rhombohedral Bi3Mg3La (space group R-3)
functional: DFT (r2SCAN)
E_g (r2SCAN, no SOC): 1.02 eV

triclinic TiMn2LiO6 (space group P1)
functional: r²SCAN+U
E above hull: 54 meV/atom
D_calc: 4.42 g/cc